{"compound": "Pd3Sn4", "space_group": "C2/m", "method": "DFT-r2SCAN", "formation energy [eV per atom]": -0.4}
{"compound": "Y₂Cu₂Te₃S", "space_group": "Cm", "method": "BLYP", "theoretical energy band gap [eV]": 0.8}
{"compound": "ordered In₀.₈Al₀.₂N", "space_group": "R3m", "system": "ε_[11̄00] = -1.5%, uniaxial", "method": "HISS", "theoretical minimum direct band gap [eV]": 1.729, "E_strained − E_unstrained [meV atom⁻¹]": 1.909, "uniaxial stress (tension positive) [GPa]": -2.836}
{"compound": "Ga₅AlN₂As₄", "space_group": "P3m1", "method": "PET-OMat-S (machine-learned potential)", "single-crystal elastic constant C44 [GPa]": 35.96, "Poisson's ratio (Hill)": 0.298, "hardness (Vickers, empirical estimate) [GPa]": 5.159, "isotropic aggregate V_P [km s⁻¹]": 4.886, "polycrystalline transverse sound velocity [km s⁻¹]": 2.619, "Debye temperature derived from elastic moduli [K]": 323.3}
{"compound": "TiWRuAl3", "space_group": "Amm2", "method": "SevenNet-0 (machine-learned potential)", "formation energy [eV per atom]": -0.5}
{"compound": "Ga₂Al", "space_group": "P4/mmm", "method": "SOGGA", "mean carrier speed at the Fermi energy [10⁵ m/s]": 10.89, "Drude plasma energy ħω_p averaged over directions [eV]": 10.96, "in-plane Drude plasma frequency [eV]": 10.85, "intraband plasma frequency ω_p (E ∥ c) [eV]": 11.17, "⟨ρλ⟩ (orientational average) [10⁻¹⁶ Ω m²]": 5.910, "ρ_0λ within the basal plane [10⁻¹⁶ Ω m²]": 5.951}
{"compound": "BaAgBr₆", "space_group": "R3̄m", "method": "DFT-PBEsol", "bulk modulus B [GPa]": 21}
{"compound": "BaSrWAlO6", "space_group": "F-43m", "method": "DFT-HSE06", "N(E) within ~0.4 eV of E_F [states/eV per atom]": 0.385, "highest zone-center phonon frequency of the computed cell [cm^-1]": 829.6, "E_mix (ref. Ba₂WAlO₆ and Sr₂WAlO₆, both Fm3̄m) [meV atom⁻¹]": 8.060}
{"compound": "ordered In₀.₅Ga₀.₅Ni", "space_group": "P4/mmm", "method": "WC", "formation energy [eV per atom]": -0.3}
{"compound": "Ag₂InAlO₄", "space_group": "P3̄m1", "method": "MACE-MPA-0+D3(BJ) (machine-learned potential)", "Hill-averaged shear modulus G_H [GPa]": 46.67, "isotropic Young's modulus in the Voigt–Reuss–Hill (VRH) scheme [GPa]": 125.4, "single-crystal elastic constant C11 [GPa]": 198.8, "single-crystal elastic constant C12 [GPa]": 81.87, "single-crystal elastic constant C13 [GPa]": 72.87, "single-crystal elastic constant C33 [GPa]": 396.4}
{"compound": "NbNiCu₂", "space_group": "P4mm", "system": "fixed MoNiCu₂ cell", "method": "HISS", "frequency of the lowest Γ-point optical mode (negative values denote imaginary frequencies) [cm^-1]": 135.3}
{"compound": "Na3Ir3SeS5", "space_group": "Cm", "method": "DFT-PBEsol", "Hill-averaged shear modulus G_H [GPa]": 36.51, "isotropic Young's modulus in the Voigt–Reuss–Hill (VRH) scheme [GPa]": 93.62, "highest zone-center phonon frequency of the computed cell [cm^-1]": 360.5, "E_mix (ref. NaIrS₂ and NaIrSe₂, both R3̄m) [meV atom⁻¹]": 5.808, "Poisson's ratio (Hill)": 0.282, "isotropic aggregate V_P [km s⁻¹]": 4.203}
{"compound": "La2Pt2IBr", "space_group": "C2/m", "method": "r2SCAN+D3(BJ)", "average bond length from I to its 3 closest atoms [Å]": 3.326, "average bond length from Br to its 3 closest atoms [Å]": 3.119}
{"compound": "CaO3", "space_group": "Aea2", "system": "+1.5% biaxial strain in the (001) plane, other dimensions held", "method": "AK13", "theoretical energy band gap [eV]": 3.7}
{"compound": "CaMgZnAl", "space_group": "F4̄3m", "system": "at p = 1.5 GPa", "method": "DFT-PBEsol", "remark": "without LO-TO splitting", "highest Γ-point phonon frequency [cm^-1]": 268}
{"compound": "PdCl₄", "space_group": "I4₁md", "method": "HSE03", "remark": "doubtful", "theoretical energy band gap [eV]": 0.8}
{"compound": "K2CaPbO4", "space_group": "P2/m", "method": "optB88-vdW", "formation energy [eV per atom]": -2.0}
{"compound": "SnTiTe₄", "space_group": "P2/m", "system": "at p = 1.5 GPa", "method": "BEEF-vdW", "N(E) within ~0.2 eV of E_F [states/eV per atom]": 0.547}
{"compound": "SrSnS₂", "space_group": "Cm", "system": "fixed SrSnSe₂ cell", "method": "HSEsol", "theoretical minimum direct band gap [eV]": 1.319}
{"compound": "Co₂PtNi", "space_group": "I4/mmm", "method": "DFT-HSE06", "cell volume per atom [Å3/atom]": 13}
{"compound": "AlAsS₄", "space_group": "I4̄", "method": "DFT-PBEsol", "cell volume per atom [Å3/atom]": 23}
{"compound": "Cs₂Na₂TiTe₄", "space_group": "C222", "method": "DFT-HSE06", "cell volume per atom [Å3/atom]": 44}
{"compound": "LuInO₂F₂", "space_group": "Pc", "method": "DFT-r2SCAN", "static ε_r": 11}
{"compound": "weberite-type La₃TaO₇", "space_group": "Cmcm", "system": "ε_[010] = -3%, uniaxial", "method": "DFT-r2SCAN", "static ε_r": 41}
{"compound": "IrPtCuGa", "space_group": "F-43m", "method": "DFT (LDA)", "formation energy [eV per atom]": -0.3}
{"compound": "TiPt2Se4Te2", "space_group": "P-3m1", "method": "v2-sregTM", "total magnetic moment per atom [μB/atom]": 0.0}
{"compound": "HfTi₂InB", "space_group": "P4/mmm", "method": "DFT-r2SCAN", "frequency of the lowest Γ-point optical mode (negative values denote imaginary frequencies) [cm^-1]": 111.0}
{"compound": "Cs2InGaSe4", "space_group": "C2", "method": "DFT (LDA)", "formation energy [eV per atom]": -0.9}
{"compound": "BaMgAs₂", "space_group": "P6̄m2", "method": "DFT-r2SCAN", "formation energy [eV per atom]": -0.9}
{"compound": "NaLiAg₂HfS₄", "space_group": "P4̄2m", "system": "under biaxial strain of -1% in the (001) plane", "method": "DFT-PBEsol", "cell volume per atom [Å3/atom]": 24}
{"compound": "Zn4NiAu", "space_group": "P4/mmm", "method": "DFT-HSE06", "remark": "without LO-TO splitting", "highest Γ-point phonon frequency [cm^-1]": 208}
{"compound": "RuCuAl₂", "space_group": "R3m", "system": "fixed AgCuAl₂ cell", "method": "HISS", "theoretical energy band gap [eV]": 0.0}